DFT results

crystal & case & method & remark & result \\
\hline
Si–C bond-breaking reaction of Si(OH)3-CH2SiH3 (a cluster modeling SiC or SiCO) with F⁻ in water & associative pathway, 2 additional explicit waters, etchant concentration 1 mol/L & ωB97M-V/C-PCM//B3LYP-D4 & this method missed its lab check; the change with temperature is unreliable & log₁₀(k_TST/s⁻¹) per bond (80 °C, [etchant] = 1 M) -5.0 \\
Si(GeH3)(OH)2-H + HF (Si-H cleavage in water, SiGe cluster model) & associative pathway, 3 additional explicit waters, etchant concentration 1 mol/L & r²SCAN-D4/SMD//B3LYP-D4 & this method missed its lab check; the change with temperature is unreliable & log₁₀(k_TST/s⁻¹) per bond (80 °C, [etchant] = 1 M) 4.5 \\
acid hydrolysis of the Si–N bond in the silicon nitride cluster model Si(NH2)3-NHSi(OH)3 by H3O⁺ in aqueous solution & associative pathway, 3 additional explicit waters, etchant concentration 1 mol/L & ωB97M-V/C-PCM//B3LYP-D4 & this method missed its lab check; the change with temperature is unreliable; probably overstates the barrier, as another protonated group would leave first; ωB97M-V's Si-N barriers are far below those from measured etch rates & log₁₀(k_TST/s⁻¹) per bond (80 °C, [etchant] = 1 M) 0.3; log₁₀(k_TST/s⁻¹) per bond (160 °C, [etchant] = 1 M) 2.5 \\
wet-etch step in which aqueous HF2⁻ breaks the SiF-Si dimer backbond of the H-capped Si9 cage cut from Si(100) & associative pathway, 3 additional explicit waters, etchant concentration 1 mol/L & ωB97M-V/C-PCM//B3LYP-D4 & this method missed its lab check; the change with temperature is unreliable; rough, as its top isn't a saddle; B3LYP-D4 and ωB97M-V disagree, so the saddle may be misplaced & log₁₀(k_TST/s⁻¹) per bond (80 °C, [etchant] = 1 M) 1.6 \\
H3PO4 attack on a Si(OSiH3)F2-OSiH3 cluster representing SiO2 with Si–O bond rupture in aqueous medium & associative pathway, 3 additional explicit waters, etchant concentration 1 mol/L & ωB97M-V/C-PCM//B3LYP-D4 & this method missed its lab check; the change with temperature is unreliable & log₁₀(k_TST/s⁻¹) per bond (80 °C, [etchant] = 1 M) 2.0; log₁₀(k_TST/s⁻¹) per bond (160 °C, [etchant] = 1 M) 2.0 \\
aqueous cleavage of the Ge-O bond of GeH3-OH by H2O2 (keeping its O-O bond) & associative pathway, 3 additional explicit waters, etchant concentration 1 mol/L & r²SCAN-D4/SMD//B3LYP-D4 & this method missed its lab check; the change with temperature is unreliable & log₁₀(k_TST/s⁻¹) per bond (80 °C, [etchant] = 1 M) 1.3 \\
the aqueous cleavage of the Ga-P bond of GaCl2(H2O)-PH2 (a cluster model of GaP) by HBr & 3 further explicit waters, etchant at 1 mol/L, its parts already together, a path on which the metal first binds the new group & LC-ωPBE-D3(BJ)/SMD//B3LYP-D4 & this method missed its lab check; the change with temperature is unreliable; the metal has fewer neighbors than in many solids, so may react far more easily than its film; the metal may hold too few waters; ωB97M-V's barriers on metals are below measured ones & log10 of the pseudo-first-order Eyring rate constant per bond in s⁻¹ at 80 °C and 1 mol/L preassociated etchant 7.4 \\
hydrolytic Si-O cleavage of SiF3-OB(OH)2 (a cluster representing borosilicate glass) by aqueous acid (H3O⁺) & associative pathway, 3 additional explicit waters, etchant concentration 1 mol/L & r²SCAN-D4/SMD//B3LYP-D4 & this method missed its lab check; the change with temperature is unreliable; a lower path may exist; probably too high, as the hydronium must stay beside the bond & log₁₀(k_TST/s⁻¹) per bond (80 °C, [etchant] = 1 M) 1.7; log₁₀(k_TST/s⁻¹) per bond (160 °C, [etchant] = 1 M) 2.0 \\